DFT results

According to HSE06 hybrid DFT, tetragonal NbIrGa₅ (space group P4/mmm) (at 10 GPa) has a calculated band gap Eg of 0.00 eV.
According to BLYP+U, rhombohedral KUF₆ (space group R3̄) has a calculated band gap Eg of 4.55 eV.